r²SCAN gives a chemically disordered alloy of VAl0.75Pt2.25 (I4/mmm) a mean sizes of spin moments in atomic spheres (V) of 1.69 μB.

r2SCAN+U gives a random alloy of LaTi0.75Ga0.25O3 (Pnma) a mean sizes of spin moments in atomic spheres (Ti) of 0.65 μB.

r²SCAN gives a chemically disordered alloy of Ru0.5Ti0.5O2 (P4_2/mnm) a mean sizes of spin moments in atomic spheres (Ru) of 0.96 μB.

r2SCAN+U predicts that a chemically disordered alloy of LaV0.25Fe0.75O3 (Pnma) has a mean sizes of spin moments in atomic spheres (Fe) of 3.92 μB and a mean sizes of spin moments in atomic spheres (V) of 1.41 μB.

r²SCAN gives a chemically disordered alloy of Ni0.492Rh0.508 (Fm-3m) a mean sizes of spin moments in atomic spheres (Rh) of 0.64 μB and a mean sizes of spin moments in atomic spheres (Ni) of 0.95 μB.

r2SCAN+U gives a chemically disordered alloy of LaTi0.125Ga0.875O3 (Pnma) a mean sizes of spin moments in atomic spheres (Ti) of 0.66 μB.

r²SCAN predicts that a chemically disordered alloy of Ti2.5Mn2.5Ge3 (P6_3/mcm) has a mean sizes of spin moments in atomic spheres (Mn) of 3.45 μB, a mean sizes of spin moments in atomic spheres (Ti) of 0.21 μB and a mean sizes of spin moments in atomic spheres (Ge) of 0.07 μB.

r²SCAN predicts that a chemically disordered alloy of In1.75Gd0.25O3 (Ia-3) has a mean sizes of spin moments in atomic spheres (Gd) of 6.83 μB.

r²SCAN gives a chemically disordered alloy of Zr0.75Cr0.25O2 (P2_1/c) a mean sizes of spin moments in atomic spheres (Cr) of 1.75 μB.

r²SCAN predicts that a chemically disordered alloy of YSi0.75Co0.25 (Cmcm) has a mean sizes of spin moments in atomic spheres (Co) of 1.43 μB.